First-principles data

monoclinic La3 Li1 O12 Ti4 (space group Cm, #8) by r2SCAN+rVV10 → a-axis plasma energy ħω_p 2.42 eV, plasma frequency along the b axis 2.36 eV, ω_p (E ∥ c) 0.59 eV, ω_p (maximum over directions) 2.42 eV
BaTaSe3 (space group P63/mmc) by r2SCAN+rVV10 → a-axis plasma energy ħω_p 1.61 eV, plasma frequency along the b axis 1.61 eV, ω_p (E ∥ c) 3.40 eV, ω_p (maximum over directions) 3.40 eV
trigonal Bi4 Ga1 Te7 (space group P-3m1, #164) by r2SCAN+rVV10 → a-axis plasma energy ħω_p 1.26 eV, plasma frequency along the b axis 1.26 eV, ω_p (E ∥ c) 0.95 eV, ω_p (maximum over directions) 1.26 eV
Ba2N (space group R-3m) by r2SCAN+rVV10 → a-axis plasma energy ħω_p 2.60 eV, plasma frequency along the b axis 2.60 eV, ω_p (E ∥ c) 0.74 eV, ω_p (maximum over directions) 2.60 eV